| Compound | Symmetry | Case | Method | Remark | Result |
|---|---|---|---|---|---|
| Al$_{5}$Mo | P6$_{3}$22, #182 | - | LDA | - | density of states within about 0.4 eV of the Fermi level 0.196 states/eV per atom |
| LiMg | Amm2, #38 | neutral Mg-site vacancy, biaxial ε$_{∥}$ = -1.5% on (10$\bar{1}$0), 32 atoms/cell | PBE | - | density of states within about 0.4 eV of the Fermi level 0.450 states/eV per atom |
| Al$_{2}$AsGa$_{2}$N$_{3}$ | Cm, #8 | substitutional Pb on the Ga site (3-fold site), doped with 25% lead | LDA | - | density of states within about 0.4 eV of the Fermi level 0.151 states/eV per atom |
| In3GaAs2Sb2 | Pm | - | r2SCAN | - | density of states within about 0.4 eV of the Fermi level 0.374 states/eV per atom |
| Hf2Zr2NbC3N2 | Imm2 | - | rSCAN | - | density of states within about 0.4 eV of the Fermi level 0.266 states/eV per atom |
| AgF (silver(I) fluoride) | I4/mmm, #139 | - | PBE | - | density of states within about 0.4 eV of the Fermi level 0.136 states/eV per atom |
| MoN | P63/mmc | neutral Mo vacancy (site 2 of 2), 32-atom cell | PBE | - | density of states within about 0.4 eV of the Fermi level 0.392 states/eV per atom |
| Al$_{4}$Ti | C2/m, #12 | - | PBE | - | density of states within about 0.4 eV of the Fermi level 0.600 states/eV per atom |
| InLuNiZn | F$\bar{4}$3m, #216 | substitutional Cu on the Zn site, 1 of 8 replaced | AM05 | - | density of states within about 0.4 eV of the Fermi level 0.457 states/eV per atom |
| CdPbTe$_{2}$ | R$\bar{3}$m, #166 | neutral native Pb interstitial, 28 atoms per supercell | optB86b-vdW | doubtful | density of states within about 0.4 eV of the Fermi level 0.235 states/eV per atom |
| GeSiW | C2/m, #12 | substitutional As on the Ge site, 1 of 12 replaced | PBEsol | - | density of states within about 0.4 eV of the Fermi level 0.211 states/eV per atom |
| TaTi3N4 | P-3m1 | neutral Ta-on-Ti antisite (site 1 of 2), 32-atom cell | optB88-vdW | - | density of states within about 0.4 eV of the Fermi level 0.586 states/eV per atom |
| Au | Fm-3m | neutral H interstitial, 27-atom cell | r2SCAN | doubtful | density of states within about 0.4 eV of the Fermi level 0.285 states/eV per atom |
| Mo5B6 | Cmmm | V substituting for Mo (site 1 of 3), 20% V | PBE | - | density of states within about 0.4 eV of the Fermi level 0.427 states/eV per atom |
| MoNbS$_{2}$Se$_{2}$ | P3m1, #156 | - | LDA | - | density of states within about 0.4 eV of the Fermi level 0.387 states/eV per atom |
| Au2In2SnSb | Pmm2 | - | LAK | - | density of states within about 0.4 eV of the Fermi level 0.340 states/eV per atom |
| CoNi$_{4}$Si$_{10}$ | Immm, #71 | substitutional Ag on the Ni site (site 2 of 2), 1 of 8 replaced | PW91 | - | density of states within about 0.4 eV of the Fermi level 0.270 states/eV per atom |
| SSnTe | P3m1, #156 | substitutional Ga on the Sn site (site 2 of 4), doped with 25% gallium | PBE+D2 | - | density of states within about 0.4 eV of the Fermi level 0.369 states/eV per atom |
| InSb$_{3}$Te$_{6}$ | Cm, #8 | neutral Sb-site vacancy (site 3 of 3), 30 atoms per supercell | r2SCAN+D3(BJ) | doubtful | density of states within about 0.4 eV of the Fermi level 0.374 states/eV per atom |
| CuZnS2 | P3m1 | P substituting for S (next to 1 Cu and 3 Zn), under +2% of biaxial strain in the (0001) plane, 12.5% P | PBEsol | - | density of states within about 0.4 eV of the Fermi level 0.603 states/eV per atom |
| TaW2MoN4 | P3m1 | neutral Mo-on-W antisite (site 1 of 2), 32-atom cell | revPBE | - | density of states within about 0.4 eV of the Fermi level 0.359 states/eV per atom |
| Ge$_{4}$Si$_{2}$Ta$_{3}$ | C222, #21 | - | PBE | - | density of states within about 0.4 eV of the Fermi level 0.317 states/eV per atom |
| Al4HfZrC5 | Cm | Cl substituting for C (site 5 of 5), 1 in 15 | PBE | - | density of states within about 0.4 eV of the Fermi level 0.111 states/eV per atom |
| Hf4Zr2C3N3 | C2/m | - | LDA | - | density of states within about 0.4 eV of the Fermi level 0.277 states/eV per atom; energy of mixing from Zr2CN and Hf2CN in the C2/m structure 0.352 meV/atom |